First-principles data

| crystal | space group | case | functional | remark | result |
|---|---|---|---|---|---|
| 3C-SiC | F-43m | Al on C's site, charge +1, 2 unpaired electrons, no free-carrier scattering, 1e20 defects/cm³ | PBEsol (partly with r2SCAN force constants) + T-matrix and Boltzmann transport | the same calculation in r2SCAN missed its lab check on dopants that give free carriers; the defect's scattering is probably a little low; leaves out scattering by the defect's spin or reorientation; rough, as its electronic state depends on the k-points; sensitive to a small gap between the defect's levels | average phonon-defect scattering rate at 2 THz 1.0 ns⁻¹; average phonon-defect scattering rate at 3 THz 8.3 ns⁻¹; average phonon-defect scattering rate at 4 THz 200 ns⁻¹; average phonon-defect scattering rate at 6 THz 250 ns⁻¹; average phonon-defect scattering rate at 8 THz 210 ns⁻¹; average phonon-defect scattering rate at 12 THz 150 ns⁻¹ |
| monoclinic gallium(III) oxide | - | point defect Hf<sub>Ga</sub>, 1×10²⁰ defects per cm³ on octahedral gallium sites, each of charge +1, ignoring scattering by free electrons and holes | HSE06 (partly with r2SCAN force constants) + T-matrix and Boltzmann transport | the same calculation in r2SCAN missed its lab check on dopants that give free carriers; the defect's scattering is probably a little low | average phonon-defect scattering rate at 1.5 THz 2.8 ns⁻¹; average phonon-defect scattering rate at 2 THz 22 ns⁻¹; average phonon-defect scattering rate at 3 THz 98 ns⁻¹; average phonon-defect scattering rate at 4 THz 80 ns⁻¹; average phonon-defect scattering rate at 6 THz 45 ns⁻¹ |